Computed values

gamma-magnesium orthogermanate, temperature: 300 by r²SCAN => r2SCAN-BTE phonon thermal conductivity at 300 K, maximised over all directions 34.13 W/(m·K), isotopically pure average lattice thermal conductivity at 300 K (r2SCAN, BTE) 35.78 W/(m·K), four-phonon scattering rate of heat-carrying phonons normalized to their total rate at 300 K (Boltzmann equation, r2SCAN functional) 3.0 %, phonon MFP at 50% of cumulative κL at 300 K from the Boltzmann transport equation with r2SCAN 116.9 nm, lattice thermal conductivity κa at 300 K from r2SCAN BTE calculations 34.13 W/(m·K), lattice thermal conductivity along the b axis at 300 K (BTE, r2SCAN) 34.13 W/(m·K)
Be2PoTe (I-42d), temperature: 300 by r2SCAN+rVV10 => r2SCAN-BTE phonon thermal conductivity at 300 K, maximised over all directions 29.78 W/(m·K), isotopically pure average lattice thermal conductivity at 300 K (r2SCAN, BTE) 34.60 W/(m·K), four-phonon scattering rate of heat-carrying phonons normalized to their total rate at 300 K (Boltzmann equation, r2SCAN functional) 7.5 %, phonon MFP at 50% of cumulative κL at 300 K from the Boltzmann transport equation with r2SCAN 162.4 nm, lattice thermal conductivity κa at 300 K from r2SCAN BTE calculations 29.78 W/(m·K), lattice thermal conductivity along the b axis at 300 K (BTE, r2SCAN) 29.78 W/(m·K)
Lu4Zr3O12 (P-1) by r²SCAN => r2SCAN-BTE phonon thermal conductivity at 300 K, maximised over all directions 5.61 W/(m·K), lattice heat conductivity over linear thermal expansivity (λ_lat/α) at 300 K with the r2SCAN functional 0.81 MW/m
PON (Cc) by r²SCAN => r2SCAN-BTE phonon thermal conductivity at 300 K, maximised over all directions 4.53 W/(m·K)
Cs2Si2Te5 (P213), temperature: 300 by r2SCAN+rVV10 => r2SCAN-BTE phonon thermal conductivity at 300 K, maximised over all directions 0.20 W/(m·K), isotopically pure average lattice thermal conductivity at 300 K (r2SCAN, BTE) 0.20 W/(m·K), four-phonon scattering rate of heat-carrying phonons normalized to their total rate at 300 K (Boltzmann equation, r2SCAN functional) 13.0 %, phonon MFP at 50% of cumulative κL at 300 K from the Boltzmann transport equation with r2SCAN 13.4 nm, lattice thermal conductivity κa at 300 K from r2SCAN BTE calculations 0.20 W/(m·K), lattice thermal conductivity along the b axis at 300 K (BTE, r2SCAN) 0.20 W/(m·K)
La3BiThO4Te (P4mm), temperature: 300 by r²SCAN => r2SCAN-BTE phonon thermal conductivity at 300 K, maximised over all directions 7.65 W/(m·K), isotopically pure average lattice thermal conductivity at 300 K (r2SCAN, BTE) 5.96 W/(m·K), four-phonon scattering rate of heat-carrying phonons normalized to their total rate at 300 K (Boltzmann equation, r2SCAN functional) 9.1 %, phonon MFP at 50% of cumulative κL at 300 K from the Boltzmann transport equation with r2SCAN 24.3 nm, lattice thermal conductivity κa at 300 K from r2SCAN BTE calculations 7.65 W/(m·K), lattice thermal conductivity along the b axis at 300 K (BTE, r2SCAN) 7.65 W/(m·K)
PbGa2Al2O7 (C2/c), temperature: 300 by r²SCAN => r2SCAN-BTE phonon thermal conductivity at 300 K, maximised over all directions 6.02 W/(m·K), isotopically pure average lattice thermal conductivity at 300 K (r2SCAN, BTE) 3.94 W/(m·K), four-phonon scattering rate of heat-carrying phonons normalized to their total rate at 300 K (Boltzmann equation, r2SCAN functional) 11.0 %, phonon MFP at 50% of cumulative κL at 300 K from the Boltzmann transport equation with r2SCAN 25.6 nm, lattice thermal conductivity κa at 300 K from r2SCAN BTE calculations 3.00 W/(m·K), lattice thermal conductivity along the b axis at 300 K (BTE, r2SCAN) 2.83 W/(m·K)
tin arsenide (P63/mmc), temperature: 300 by r2SCAN+rVV10 (remark: without scattering by electrons) => r2SCAN-BTE phonon thermal conductivity at 300 K, maximised over all directions 22.47 W/(m·K), isotopically pure average lattice thermal conductivity at 300 K (r2SCAN, BTE) 16.79 W/(m·K), lattice thermal conductivity κa at 300 K from r2SCAN BTE calculations 22.47 W/(m·K), lattice thermal conductivity along the b axis at 300 K (BTE, r2SCAN) 22.47 W/(m·K), c-axis lattice thermal conductivity at 300 K from the Boltzmann transport equation with r2SCAN 2.46 W/(m·K)
SrLaMgTaO6 (Pc) by r²SCAN => r2SCAN-BTE phonon thermal conductivity at 300 K, maximised over all directions 3.76 W/(m·K)
ZnGaPS (P3m1), temperature: 300, grain: 20 by r²SCAN => r2SCAN-BTE phonon thermal conductivity at 300 K, maximised over all directions 31.29 W/(m·K), isotopically pure average lattice thermal conductivity at 300 K (r2SCAN, BTE) 30.52 W/(m·K), four-phonon scattering rate of heat-carrying phonons normalized to their total rate at 300 K (Boltzmann equation, r2SCAN functional) 13.1 %, phonon MFP at 50% of cumulative κL at 300 K from the Boltzmann transport equation with r2SCAN 564.3 nm, lattice thermal conductivity κa at 300 K from r2SCAN BTE calculations 31.29 W/(m·K), lattice thermal conductivity along the b axis at 300 K (BTE, r2SCAN) 31.29 W/(m·K)
PtSiS (Pbca) by r2SCAN+rVV10 => r2SCAN-BTE phonon thermal conductivity at 300 K, maximised over all directions 33.64 W/(m·K)
La2Si2As2P3H (P21) by r²SCAN => r2SCAN-BTE phonon thermal conductivity at 300 K, maximised over all directions 6.29 W/(m·K)
zinc blende ZnS (F-43m), temperature: 300 by r2SCAN+rVV10 => r2SCAN-BTE phonon thermal conductivity at 300 K, maximised over all directions 38.32 W/(m·K), isotopically pure average lattice thermal conductivity at 300 K (r2SCAN, BTE) 44.08 W/(m·K), four-phonon scattering rate of heat-carrying phonons normalized to their total rate at 300 K (Boltzmann equation, r2SCAN functional) 21.0 %, phonon MFP at 50% of cumulative κL at 300 K from the Boltzmann transport equation with r2SCAN 302.4 nm, lattice thermal conductivity κa at 300 K from r2SCAN BTE calculations 38.32 W/(m·K), lattice thermal conductivity along the b axis at 300 K (BTE, r2SCAN) 38.32 W/(m·K) [measured: thermal conductivity 0.26 W/(cm K) (zincblende, 300 K)]
CdSb2 (Pna21) by r2SCAN+rVV10 => r2SCAN-BTE phonon thermal conductivity at 300 K, maximised over all directions 3.19 W/(m·K)
cerium oxyselenide (P-3m1), temperature: 300 by r²SCAN (remark: without scattering by spins) => r2SCAN-BTE phonon thermal conductivity at 300 K, maximised over all directions 7.50 W/(m·K), isotopically pure average lattice thermal conductivity at 300 K (r2SCAN, BTE) 7.46 W/(m·K), lattice thermal conductivity κa at 300 K from r2SCAN BTE calculations 7.50 W/(m·K), lattice thermal conductivity along the b axis at 300 K (BTE, r2SCAN) 7.50 W/(m·K), c-axis lattice thermal conductivity at 300 K from the Boltzmann transport equation with r2SCAN 7.04 W/(m·K)
BaSr2Nb4O8Te (P21/m), temperature: 300 by r²SCAN => r2SCAN-BTE phonon thermal conductivity at 300 K, maximised over all directions 11.32 W/(m·K), isotopically pure average lattice thermal conductivity at 300 K (r2SCAN, BTE) 8.03 W/(m·K), four-phonon scattering rate of heat-carrying phonons normalized to their total rate at 300 K (Boltzmann equation, r2SCAN functional) 4.9 %, phonon MFP at 50% of cumulative κL at 300 K from the Boltzmann transport equation with r2SCAN 20.2 nm, lattice thermal conductivity κa at 300 K from r2SCAN BTE calculations 11.32 W/(m·K), lattice thermal conductivity along the b axis at 300 K (BTE, r2SCAN) 11.23 W/(m·K)